Computed values

Q: What does r2SCAN on HSE06 geometries give for Hf on Al's site next to a vacancy of Al in wurtzite AlN in P63mc (charge 0, spin 1, about Cs symmetry, nucleus: Al with 4 N at 1.87 to 1.89 Å, 1.87 Å from the atom with the most spin, mean of 2 alike, the higher in isotropic coupling's size of 2 such)?
A: The quadrupole coupling constant CQ(²⁷Al) is 2.80 MHz and the Voronoi spin population of the atom is -0.002 electrons.